Relaxed structures from a DFT study of an O vacancy near the interface of Al2O3 on In-terminated InP(001)

They can include metastable forms and reference structures, such as a clean host or a free molecule. Learned potentials proposed many of the starting structures, and made any amorphous part.

A periodic cell (Al116H4In112O195P96, charge +1, net moment 1 μB), relaxed in HSE06:
523
Lattice="11.8136 11.8136 0 -11.8136 11.8136 0 0.3338 0.4991 31.6408" pbc="T T T"
In -5.364 5.702 0.026
In -5.378 17.536 0.009
O -3.94 10.809 0.112
O 7.869 10.824 0.097
In -11.307 11.948 0.084
In 0.519 11.941 0.078
In -2.829 14.872 0.144
In -2.827 3.07 0.181
In 2.741 3.327 0.237
In -0.316 6.31 0.17
In 2.763 15.123 0.23
In -0.333 18.141 0.191
In -5.736 11.833 0.444
In 6.069 11.85 0.416
In -2.888 9.214 0.908
In 8.911 9.231 0.913
In -8.883 9.098 0.992
In 2.94 9.096 0.982
P 4.516 4.75 1.555
P 4.521 16.558 1.565
P -1.521 4.662 1.71
P -4.395 13.586 1.698
P 7.411 13.583 1.707
P -1.528 16.464 1.695
P 1.537 1.719 1.823
P 1.364 7.424 1.839
P -4.494 7.479 1.783
P 7.312 7.484 1.777
P 1.545 13.528 1.82
P -1.176 10.768 1.86
P 10.63 10.773 1.869
P 1.358 19.241 1.853
P -7.269 10.636 2.05
P 4.552 10.641 2.034
In -5.916 15.082 3.139
In 0.006 3.202 3.193
In 3.059 6.078 3.213
In -2.847 12.12 3.199
In 8.96 12.12 3.213
In 0.009 15.015 3.178
In 5.897 15.079 3.151
In 3.06 17.889 3.217
In -2.963 6.095 3.269
In 0.047 9.111 3.313
In -2.967 17.906 3.254
In 0.039 20.93 3.325
In -5.839 8.989 3.368
In 5.972 8.995 3.363
In 2.975 12.145 3.377
In -8.843 12.151 3.384
P -4.436 4.642 4.741
P 1.54 4.633 4.685
P -1.453 7.591 4.719
P -4.319 10.578 4.68
P 7.49 10.574 4.688
P -7.282 13.601 4.741
P -1.451 13.597 4.736
P 4.528 13.594 4.745
P 1.535 16.443 4.683
P -4.439 16.457 4.731
P -1.462 19.4 4.717
P -1.452 1.781 4.75
P -7.399 7.59 4.78
P 4.416 7.59 4.774
P -10.269 10.572 4.793
P 1.55 10.565 4.783
In 0.021 0.259 6.193
In -2.937 3.209 6.228
In 2.999 3.201 6.212
In -5.877 6.131 6.22
In 0.07 6.134 6.165
In 5.937 6.131 6.214
In -2.893 9.101 6.194
In 8.914 9.092 6.2
In -5.821 12.048 6.164
In 5.987 12.044 6.171
In 0.024 12.073 6.17
In -2.936 15.023 6.215
In 2.992 15.008 6.21
In 0.063 17.942 6.163
In -8.818 9.106 6.264
In 2.998 9.104 6.26
P 1.518 1.72 7.676
P -1.426 4.685 7.669
P 4.463 4.671 7.696
P -4.393 7.639 7.663
P 1.506 7.617 7.689
P 7.415 7.629 7.671
P -7.313 10.599 7.678
P -1.429 10.589 7.662
P 4.498 10.592 7.682
P 10.376 10.579 7.675
P -4.383 13.522 7.688
P 1.509 13.523 7.667
P 7.424 13.52 7.695
P -1.434 16.495 7.667
P 4.457 16.481 7.692
P 1.5 19.426 7.687
In 0.039 3.198 9.145
In -2.899 6.175 9.128
In 0.032 9.116 9.14
In -8.816 12.062 9.145
In -2.893 12.054 9.149
In 2.984 12.051 9.14
In -5.86 15.011 9.148
In 0.027 14.996 9.136
In 5.94 15.008 9.15
In -2.91 17.973 9.138
In 0.021 20.909 9.148
In 2.995 6.153 9.152
In -5.861 9.106 9.151
In 5.946 9.097 9.159
In 8.904 12.044 9.158
In 2.986 17.957 9.15
P -1.427 1.711 10.631
P -4.387 4.704 10.596
P 1.497 4.703 10.62
P -1.436 7.646 10.626
P 4.479 7.604 10.64
P -4.367 10.572 10.617
P 1.496 10.585 10.632
P 7.425 10.567 10.632
P -7.341 13.545 10.622
P -1.433 13.529 10.645
P 4.443 13.544 10.612
P -4.386 16.501 10.624
P 1.492 16.488 10.606
P -1.443 19.432 10.639
P 4.481 19.42 10.619
P 1.49 22.404 10.614
In -2.899 3.236 12.046
In 2.95 20.883 12.03
In 2.989 3.232 12.054
In 5.97 6.15 12.136
In -5.84 6.158 12.117
In 0.045 6.191 12.107
In -2.919 9.094 12.108
In 2.956 9.066 12.066
In 8.878 9.076 12.108
In 11.831 12.036 12.132
In -5.813 12.09 12.059
In 0.034 12.056 12.143
In 5.934 12.07 12.054
In -2.905 15.037 12.096
In 2.965 15.028 12.073
In 0.017 17.926 12.103
P -7.326 10.544 13.411
P 1.501 1.788 13.537
P 4.45 10.549 13.472
P 7.385 13.622 13.484
P -1.443 4.711 13.559
P 4.459 4.658 13.587
P -4.346 7.605 13.632
P 1.512 7.633 13.64
P 7.47 7.588 13.644
P -1.479 10.568 13.606
P 10.32 10.554 13.61
P -4.383 13.587 13.573
P 1.486 13.608 13.584
P -1.441 16.475 13.629
P 4.469 16.477 13.555
P 1.501 19.415 13.554
In -8.725 12.095 14.807
In 3.033 12.087 14.898
In 8.79 12.128 14.948
In 0.06 3.295 15.029
In 5.947 9.149 14.97
In -5.857 9.185 14.958
In 2.984 17.932 15.007
In -0.099 20.735 15.038
In -2.879 6.099 15.14
In 3.006 6.118 15.081
In -0.046 9.063 15.099
In -2.908 12.125 15.056
In -5.911 14.993 15.083
In 5.896 14.988 15.056
In 0.012 15.031 15.161
In -2.885 17.901 15.18
P 1.523 22.418 16.131
P 1.399 10.775 16.359
P 7.228 10.788 16.433
P 10.274 13.669 16.401
P 4.568 19.408 16.43
P 4.587 7.59 16.482
P -4.558 10.784 16.454
P -7.228 13.276 16.474
P 4.631 13.287 16.464
P 1.528 4.667 16.63
P -1.414 13.472 16.644
P -4.405 16.379 16.628
P 7.392 16.422 16.604
P 1.548 16.549 16.58
P -1.342 7.474 16.707
P -1.429 19.328 16.757
In 11.627 11.857 17.391
In -3.024 9.132 17.524
In 2.931 9.142 17.454
In 2.927 20.884 17.514
In 3.026 14.77 17.627
In 8.827 9.358 17.693
In -8.873 14.649 17.742
In -5.526 6.456 17.948
In -5.457 18.25 17.965
In -2.999 14.786 18.147
In 8.775 14.845 18.123
In 0.333 12.28 18.184
In 0.404 6.191 18.428
O 1.466 7.946 18.359
In 0.385 18.063 18.366
O 1.348 19.886 18.444
O 10.335 10.765 18.46
In -5.774 12.14 18.458
In 6.093 12.062 18.475
O -4.539 8.118 18.59
O 7.308 8.098 18.612
O 1.459 13.925 18.766
O -4.07 13.209 19.149
O 7.796 13.235 19.105
O 4.403 15.125 19.144
H -2.141 4.01 19.23
O -7.421 15.088 19.156
O -9.085 10.137 19.324
O -3.199 10.228 19.348
O 2.523 10.207 19.287
H -2.269 15.852 19.292
O 8.131 10.367 19.575
O 3.285 5.934 19.676
Al 1.257 8.994 19.74
O 4.35 12.448 19.743
O 3.365 17.82 19.667
O 5.36 10.037 19.798
O -6.162 10.267 19.831
O -7.514 12.484 19.774
O 0.587 4.531 19.899
Al -4.675 9.289 19.922
O 0.594 16.532 19.886
O 6.044 17.622 19.945
Al 1.312 20.911 19.869
Al 4.526 4.789 19.987
Al 6.893 9.19 19.956
O -0.444 9.328 19.994
Al 4.561 16.628 19.987
O -5.82 17.603 19.956
O -0.305 11.788 20.085
Al 9.862 10.607 20.199
Al 1.062 14.841 20.213
Al 1.084 2.918 20.29
Al -1.738 10.653 20.328
Al 3.85 10.82 20.3
Al -7.817 10.833 20.353
O -0.132 21.674 20.487
O -0.134 6.921 20.585
Al 4.357 14.027 20.709
O -0.127 18.968 20.651
Al -7.438 14.019 20.767
Al 7.974 13.229 20.895
O -0.377 2.26 20.973
Al -3.874 13.216 20.957
O -0.434 14.313 20.994
Al 3.012 6.779 21.137
O 2.226 8.318 21.082
O -5.586 13.988 21.138
O 6.244 13.965 21.092
Al 3.057 18.616 21.148
O 2.541 2.843 21.226
O 2.551 14.788 21.193
O 2.273 20.15 21.157
O 9.733 12.136 21.264
O -2.315 12.255 21.325
Al 0.386 5.485 21.37
O 7.035 8.145 21.418
O -4.688 8.21 21.375
Al 0.35 17.455 21.365
Al 6.107 6.631 21.548
Al -5.644 6.691 21.52
Al -0.898 8.321 21.484
O -2.337 21.23 21.473
O -2.294 9.529 21.603
O 8.564 14.811 21.615
O -7.158 15.79 21.58
O 4.737 15.803 21.567
O -3.3 14.861 21.704
Al -0.816 20.291 21.655
Al -0.465 12.626 21.773
O -8.63 10.621 22.02
O 3.094 10.654 21.977
Al -1.56 3.216 22.054
O 2.032 5.599 22.11
O 4.453 6.839 22.145
O -4.534 11.945 22.145
O 7.389 11.988 22.101
Al -1.571 15.103 22.136
Al -5.089 15.439 22.145
Al 6.598 15.476 22.097
O 2.038 17.48 22.113
O 4.514 18.693 22.139
Al 11.302 12.653 22.198
O 4.267 12.968 22.309
O -0.926 4.833 22.371
O -7.559 12.947 22.374
O -0.942 16.756 22.377
O 1.209 12.74 22.531
O 6.891 17.223 22.527
Al 3.035 4.06 22.586
O -1.994 7.344 22.602
Al 2.105 9.243 22.62
Al 2.992 15.898 22.579
O -4.948 17.197 22.557
Al -3.407 20.307 22.639
Al -3.383 8.545 22.676
O 0.288 9.023 22.667
O -10.586 12.644 22.672
O -1.938 19.246 22.731
Al 2.166 21.051 22.686
Al -5.881 12.853 22.84
Al 5.96 12.865 22.756
O 0.369 20.793 22.919
Al -2.882 11.5 23.006
Al 8.92 11.458 23.04
Al 2.823 12.154 22.968
Al -8.946 12.061 23.071
O -0.988 11.454 23.18
O -0.895 2.222 23.388
O 10.792 11.393 23.387
O -0.88 14.131 23.449
O 6.495 14.459 23.529
Al -1.618 5.987 23.631
O -5.334 14.45 23.586
Al -1.602 17.845 23.696
O 1.581 3.695 23.769
O 2.835 8.078 23.77
O 8.495 9.915 23.806
O 1.572 15.533 23.764
O 4.108 16.548 23.845
O 2.924 19.923 23.831
O 4.094 4.723 23.88
O -3.303 9.957 23.852
Al 0.984 13.849 23.947
Al 3.765 6.541 23.977
O -4.243 7.678 24.016
Al -0.09 10.199 23.965
Al 3.799 18.357 23.972
O -4.251 19.47 24.024
Al 1.161 2.002 24.074
Al -0.002 22.019 24.137
Al -4.625 5.985 24.233
O 1.727 10.296 24.228
O -3.019 12.898 24.163
O 8.796 12.891 24.152
Al -4.613 17.784 24.246
O 1.846 22.179 24.31
O -2.93 5.165 24.432
O -2.923 16.966 24.44
O 6.138 12.207 24.525
O 2.753 13.039 24.521
O -0.15 6.323 24.579
O -5.695 12.214 24.607
O -9.01 13.045 24.591
O -0.122 18.137 24.638
Al -4.517 13.516 24.817
Al 7.286 13.528 24.774
Al 1.134 5.085 24.874
O 5.254 6.809 24.875
Al 1.157 16.894 24.886
O 5.288 18.607 24.881
Al 10.233 13.424 25.136
Al -1.573 13.456 25.115
Al 2.352 8.947 25.239
Al -3.667 8.939 25.288
Al 8.149 8.912 25.274
Al 2.426 20.77 25.297
O 0.218 1.429 25.431
O 2.563 5.936 25.385
O -0.864 9.549 25.405
O 0.21 13.231 25.406
Al -6.824 16.393 25.401
Al 4.978 16.401 25.392
O 6.732 16.546 25.401
O -5.078 16.559 25.428
O 2.599 17.736 25.392
O -0.841 21.351 25.508
O -5.479 9.541 25.594
O 6.33 9.549 25.565
O -2.391 19.362 25.746
O -2.408 7.569 25.753
Al -3.354 4.114 25.896
Al -0.495 7.75 25.87
Al -3.343 15.931 25.918
Al -0.459 19.552 25.899
O -1.643 3.307 25.957
Al 5.372 8.153 26.046
Al 6.047 11.231 26.021
Al 3.651 13.219 26.045
O -1.642 15.132 25.998
Al -6.414 8.13 26.071
Al -5.748 11.217 26.088
Al -8.116 13.215 26.127
O -7.233 14.792 26.145
O 4.56 14.794 26.116
O -4.02 14.297 26.249
O 7.791 14.286 26.218
O 3.689 8.734 26.347
O 1.002 4.26 26.449
O 1.201 8.294 26.373
O 1.245 20.112 26.392
O 3.737 20.536 26.414
O -2.115 12.278 26.507
O 9.699 12.264 26.504
O 1.018 16.081 26.467
O 4.543 11.823 26.696
O -7.259 11.802 26.768
O -3.251 9.714 26.889
O 8.558 9.696 26.88
Al -1.574 10.514 26.883
Al 10.227 10.502 26.934
Al 0.72 0.981 27.036
O 4.459 5.329 27.024
Al 0.721 12.78 26.991
O 4.475 17.138 27.034
Al -0.448 3.595 27.246
Al 2.584 5.078 27.151
O -0.75 6.518 27.194
Al -2.515 6.632 27.241
O 6.528 7.456 27.247
O 0.223 11.165 27.233
Al 2.595 16.887 27.162
O -0.739 18.354 27.234
Al -2.503 18.451 27.248
O -5.271 7.432 27.269
O 2.36 13.247 27.292
O -9.449 13.251 27.328
Al -0.423 15.397 27.257
O 0.227 22.993 27.267
O -3.191 5.032 27.436
O -4.897 12.079 27.428
O 6.904 12.072 27.378
O -3.196 16.861 27.449
Al -3.413 13.105 27.613
Al 8.385 13.089 27.589
Al 2.568 8.079 27.741
Al 2.586 19.882 27.786
Al 4.791 15.448 27.886
Al -7.029 15.466 27.902
O -0.294 13.798 28.049
O -0.32 2.002 28.052
O 1.899 6.42 28.106
O 1.906 18.226 28.126
Al 7.628 8.852 28.242
Al 5.523 6.333 28.273
Al -4.165 8.854 28.257
Al 5.534 18.128 28.299
O 3.044 3.792 28.375
O -1.019 9.424 28.413
O 3.055 15.592 28.374
O 4.127 7.55 28.536
Al 5.365 12.151 28.509
O -1.025 21.256 28.455
Al 0.247 6.135 28.561
O -5.732 9.668 28.636
O 6.065 9.69 28.614
Al -6.443 12.171 28.553
O -6.954 13.888 28.618
O 4.865 13.87 28.599
O -5.687 16.45 28.649
O 6.14 16.425 28.649
Al 0.256 17.939 28.592
O 4.133 19.337 28.588
O -2.982 7.47 28.661
O 8.544 14.483 28.737
O -2.993 19.287 28.66
O -0.163 4.432 28.82
O 1.98 9.52 28.843
Al 0.392 10.362 28.766
O -3.296 14.501 28.766
O -0.152 16.234 28.834
Al 0.392 22.19 28.802
Al 3.047 13.723 28.925
Al -3.961 16.078 28.921
Al 7.865 16.056 28.917
O 1.984 21.341 28.867
O 9.187 12.12 29.036
Al -8.769 13.746 28.964
O -2.614 12.144 29.062
O 3.671 11.93 29.302
O -8.139 11.955 29.352
Al -1.148 13.027 29.429
Al 10.623 13.05 29.431
Al -6.647 8.546 29.588
Al 5.151 8.56 29.559
Al -1.812 8.402 29.674
O -3.34 9.548 29.748
O 8.444 9.538 29.747
Al -1.832 20.214 29.686
O -0.348 7.116 29.812
O -0.354 18.925 29.833
O 6.089 7.098 29.935
O -0.024 11.699 29.902
O -0.048 23.542 29.917
O -5.706 7.081 29.957
Al -8.797 10.508 29.973
Al 3.007 10.5 29.955
Al -3.785 11.208 29.995
Al 8.013 11.2 29.984
O -5.381 12.031 30.033
O 6.426 12.034 30.005
O 1.703 2.152 30.145
O 1.727 13.946 30.136
Al 0.542 3.497 30.184
Al 0.568 15.294 30.187
O -3.71 4.816 30.628
O -3.719 16.651 30.63
O -0.941 2.506 30.729
O -7.65 9.38 30.72
O 4.153 9.374 30.704
O -0.914 14.298 30.729
H -7.584 14.837 30.845
H 4.276 14.813 30.872
O 1.261 4.74 31.202
O 1.288 16.533 31.204
O -1.455 8.438 31.427
O -9.712 10.842 31.427
O 2.116 10.843 31.421
O -1.471 20.261 31.436
